Calculated properties

| formula | system | functional | remark | result |
|---|---|---|---|---|
| a-InGaZnO (In:Ga:Zn = 1:2:1) | Ga atom (bonded to 5 O; 2.53 Å from the defect) at interstitial H (charge +1; as a hydroxyl; nearest metals Ga at 2.4 Å, Ga at 2.5 Å, Zn at 2.9 Å, In at 3.1 Å and Ga at 3.2 Å) | r²SCAN | such values missed their lab check; a learned potential made the glass | ⁷¹Ga C_Q -24.1 MHz; electric-field-gradient (EFG) asymmetry η 0.66 |
| amorphous InGaZnO4 of low density (4.75 g/cm³) | Ga atom (neighbours O at 1.86, 1.89 and 1.90 Å; H at 1.57 Å; nearest metal In at 3.00 Å; 1.57 Å from the defect) at an O vacancy holding one H (charge -1; as H on metal; the missing O was bonded to 2 In, 1 Ga and 1 Zn; nearest metals In at 1.7 Å, Ga at 2.0 Å, In at 2.4 Å, Zn at 2.7 Å and Zn at 3.4 Å) | LAK on r2SCAN geometries | such values missed their lab check; a learned potential made the glass; it may ionize in a larger cell; metals trap two of the electrons, and in HSE06 such forms are almost never as stable as charge +1 | ⁷¹Ga C_Q -16.1 MHz; electric-field-gradient (EFG) asymmetry η 0.58 |
| amorphous In-Ga oxide (In:Ga = 1:5) | Ga atom (bonded to 4 O and 1 H; to 4 O without the defect; 1.79 Å from the defect) at an O vacancy holding one H (charge -1; as H on metal; the missing O was bonded to 3 Ga; nearest metals Ga at 1.8 Å, Ga at 1.8 Å, Ga at 2.6 Å, Ga at 3.4 Å and Ga at 3.5 Å) | HSE06 on r2SCAN geometries | such values missed their lab check; a learned potential made the glass; metals trap two of the electrons, and in HSE06 such forms are almost never as stable as charge +1; includes a lasting rearrangement of the glass | ⁷¹Ga C_Q 24.4 MHz |
| amorphous Ga-Zn-O with Ga:Zn = 2:1 | Ga atom (bonded to 4 O at 1.81 to 1.87 Å) (the higher in coupling of 2 such), melt-quench model no. 7, without defects | r2SCAN with semicore states | such values missed their lab check; a learned potential made the glass | ⁷¹Ga C_Q 13.2 MHz |
| amorphous In-Ga-O with In:Ga = 1:2 | Ga atom (bonded to 4 O at 1.83 to 1.88 Å) (the lower in coupling of 2 such), melt-quench model no. 5, without defects | r2SCAN with semicore states | such values missed their lab check; a learned potential made the glass | ⁷¹Ga C_Q -17.6 MHz |
| amorphous In-Ga-O with In:Ga = 2:1 | Ga atom (bonded to 6 O; 2.67 Å from the defect) at interstitial H (charge -1; as a hydroxyl; nearest metals In at 2.5 Å, Ga at 2.7 Å, In at 2.8 Å, In at 2.8 Å and Ga at 2.9 Å) | r²SCAN | such values missed their lab check; a learned potential made the glass; it may ionize in a larger cell; metals trap two of the electrons, and in HSE06 such forms are almost never as stable as charge +1; includes a lasting rearrangement of the glass | ⁷¹Ga C_Q 20.6 MHz; electric-field-gradient (EFG) asymmetry η 0.80 |
| amorphous Ga-Zn oxide (Ga:Zn = 5:1) | Ga atom (bonded to 4 O; 3.82 Å from the defect) at interstitial H (charge -1; as H on metal; nearest metals Ga at 1.6 Å, Ga at 2.7 Å, Ga at 3.2 Å, Ga at 3.2 Å and Zn at 3.4 Å) | HSE06 on r2SCAN geometries | such values missed their lab check; a learned potential made the glass; usually not the lowest form at this charge; includes a lasting rearrangement of the glass | ⁷¹Ga C_Q 26.0 MHz |
| a-InGaZnO (In:Ga:Zn = 2:3:1) | Ga atom (bonded to 4 O; 2.99 Å from the defect) at interstitial H (charge +1; as a hydroxyl; nearest metals Ga at 2.3 Å, Ga at 2.6 Å, In at 2.6 Å, In at 3.0 Å and Ga at 3.0 Å) | r²SCAN | such values missed their lab check; a learned potential made the glass; the sign means little, as η is near 1 | ⁷¹Ga C_Q 8.1 MHz; electric-field-gradient (EFG) asymmetry η 0.96 |
| a-InGaZnO (In:Ga:Zn = 1:3:6) | Ga atom (with a share of the trapped electrons; neighbours O at 1.84, 1.85 and 1.86 Å; nearest metal Ga at 2.43 Å; 1.61 Å from the defect) at an O vacancy (charge 0; the missing O was bonded to 2 Ga and 1 Zn; nearest metals Ga at 1.5 Å, Ga at 1.6 Å, Zn at 2.4 Å, Ga at 3.3 Å and Zn at 3.5 Å) | HSE06 on r2SCAN geometries | such values missed their lab check; a learned potential made the glass | ⁷¹Ga C_Q -16.2 MHz; electric-field-gradient (EFG) asymmetry η 0.38 |
| amorphous In-Ga-Zn oxide (In:Ga:Zn = 3:1:1) | Ga atom (bonded to 4 O; 2.38 Å from the defect) at interstitial H (charge -1; as a hydroxyl; nearest metals Ga at 2.4 Å, Ga at 2.4 Å, In at 3.0 Å, In at 3.0 Å and Zn at 3.3 Å) | LAK on r2SCAN geometries | such values missed their lab check; a learned potential made the glass; metals trap two of the electrons, and in HSE06 such forms are almost never as stable as charge +1; includes a lasting rearrangement of the glass | ⁷¹Ga C_Q -20.8 MHz |
| amorphous In-Ga-O with In:Ga = 1:1 | Ga atom (bonded to 5 O; 3.43 Å from the defect) at an O vacancy holding one H (charge +1; as H on metal; the missing O was bonded to 2 In and 2 Ga; nearest metals Ga at 2.1 Å, In at 2.2 Å, Ga at 2.4 Å, In at 2.9 Å and In at 3.4 Å) | LAK on r2SCAN geometries | such values missed their lab check; a learned potential made the glass; the structure isn't a minimum in HSE06 | ⁷¹Ga C_Q 7.2 MHz |
| non-crystalline Ga2O3 | Ga atom (bonded to 5 O; 3.88 Å from the defect) at an O vacancy (charge +2; the missing O was bonded to 3 Ga; nearest metals Ga at 1.8 Å, Ga at 2.1 Å, Ga at 2.4 Å, Ga at 2.8 Å and Ga at 3.3 Å) | HSE06 on r2SCAN geometries | such values missed their lab check; a learned potential made the glass; the structure isn't a minimum in HSE06; includes a lasting rearrangement of the glass | ⁷¹Ga C_Q 14.1 MHz |
| a-InGaZnO (In:Ga:Zn = 1:4:1) | Ga atom (bonded to 4 O; 3.65 Å from the defect) at an O vacancy holding two H (charge +2; as one H on metal and a hydroxyl; the missing O was bonded to 1 In, 1 Ga and 1 Zn; nearest metals Ga at 2.1 Å, Zn at 2.2 Å, In at 2.7 Å, Ga at 2.8 Å and Zn at 3.1 Å) | HSE06 on r2SCAN geometries | such values missed their lab check; a learned potential made the glass | ⁷¹Ga C_Q -11.7 MHz |
| amorphous Ga-Zn-O with Ga:Zn = 1:5 | Ga atom (bonded to 4 O; 3.71 Å from the defect) at interstitial H (charge -1; as a hydroxyl; nearest metals Zn at 2.5 Å, Zn at 2.5 Å, Zn at 2.8 Å, Zn at 2.9 Å and Ga at 3.0 Å) | LAK on r2SCAN geometries | such values missed their lab check; a learned potential made the glass; metals trap two of the electrons, and in HSE06 such forms are almost never as stable as charge +1; includes a lasting rearrangement of the glass | ⁷¹Ga C_Q -14.3 MHz |
| amorphous In-Ga-Zn oxide (In:Ga:Zn = 10:1:1) | Ga atom (bonded to 5 O; 3.27 Å from the defect) at an O vacancy with one H 2.6 Å away (charge -1; as H on metal; the missing O was bonded to 3 In; the metals nearest to the vacant site are In at 1.9 Å, In at 2.2 Å, In at 2.3 Å, In at 2.9 Å and Zn at 3.2 Å) | r²SCAN | such values missed their lab check; a learned potential made the glass; it may ionize in a larger cell; metals trap two of the electrons, and in HSE06 such forms are almost never as stable as charge +1 | ⁷¹Ga C_Q -21.2 MHz; electric-field-gradient (EFG) asymmetry η 0.67 |
| a-InGaZnO (In:Ga:Zn = 1:3:2) | Ga atom (bonded to 5 O; 3.73 Å from the defect) at an O vacancy with one H 2.5 Å away (charge -1; as H on metal; the missing O was bonded to 2 In, 1 Ga and 1 Zn; the metals nearest to the vacant site are In at 1.8 Å, In at 1.9 Å, Ga at 2.3 Å, Zn at 2.5 Å and Zn at 3.7 Å) | r²SCAN | such values missed their lab check; a learned potential made the glass; metals trap two of the electrons, and in HSE06 such forms are almost never as stable as charge +1 | ⁷¹Ga C_Q 19.3 MHz; electric-field-gradient (EFG) asymmetry η 0.28 |